First-principles data

Sr$_4$Zn intermetallic [Pm$\bar{3}$m], Ga-for-Zn substitution (Ga$_{Zn}$), 1 out of 8
functional: HSE06 hybrid DFT
substitutional energy: -0.5 eV

1T'-TaTe$_2$, As-for-Te substitution (As$_{Te}$) (site 2 of 3), 1 out of 18
functional: r2SCAN meta-GGA
remark: doubtful: it includes the strain energy of another functional's geometry
substitutional energy: 0.3 eV

chalcopyrite ZnSnAs2 [I-42d], Hf substituting for Sn, 1 in 8
functional: HSE06 hybrid DFT
remark: doubtful: it includes the strain energy of another functional's geometry
substitutional energy: -0.5 eV

magnesium chromium iron boride (MgCrFe$_2$B$_4$) [Pmmm], C-for-B substitution (C$_{B}$) (3-fold site), 1 out of 16
functional: MS1
remark: doubtful: it includes the strain energy of another functional's geometry
substitutional energy: 2.4 eV

NbAu$_2$ intermetallic [P6/mmm], Ti-for-Au substitution (Ti$_{Au}$), 1 out of 18
functional: r2SCAN meta-GGA
remark: doubtful
substitutional energy: 0.4 eV

MgRh$_4$ZnGa$_2$ intermetallic [P4/mmm], Hg-for-Zn substitution (Hg$_{Zn}$), 1 out of 4
functional: DFT-LDA
remark: doubtful: it includes the strain energy of another functional's geometry
substitutional energy: 1.4 eV

tantalum copper sulfide (Ta$_2$CuS$_4$) [P3m1], N-for-S substitution (N$_{S}$) (site 4 of 4), 1 out of 16
functional: rev-vdW-DF2
substitutional energy: 1.4 eV

Ca4AuBi3 [P4/mmm], Ag substituting for Au, 1 in 4
functional: PET-OMat-S (machine-learned potential)
substitutional energy: 0.9 eV

niobium silicide (Nb$_5$Si$_3$) [Fmmm], Ti-for-Si substitution (Ti$_{Si}$) (10-fold site), 1 out of 12
functional: r2SCAN meta-GGA
substitutional energy: 2.9 eV

Ba$_4$ZnIn$_2$ intermetallic [I4/mmm], Ga-for-In substitution (Ga$_{In}$), 1 out of 8
functional: optB88-vdW
remark: doubtful: it includes the strain energy of another functional's geometry
substitutional energy: 0.1 eV

iron cobalt indium nitride (FeCo$_2$InN) [P4/mmm], O-for-N substitution (O$_{N}$), 1 out of 6
functional: r2SCAN meta-GGA
remark: doubtful
substitutional energy: -0.3 eV

AgGaSeTe [I2$_1$2$_1$2$_1$], P-for-Te substitution (P$_{Te}$), 1 out of 8
functional: PET-MAD-S 1.6+D3(BJ) (machine-learned potential)
substitutional energy: 0.6 eV